wurtzite ZnO (space group P6_3mc), Mn_{Zn}, charge +2, spin 3/2, about Cs symmetry, nucleus: Zn with 4 O at 1.93 to 2.15 Å, 3.27 Å from the atom with the most spin by PBEsol on HSE06 geometries (remark: the isotropic part lacks core polarization) => isotropic ⁶⁷Zn hyperfine coupling a 2.10 MHz, axial ⁶⁷Zn hyperfine coupling b (A∥ = a + 2b) 0.24 MHz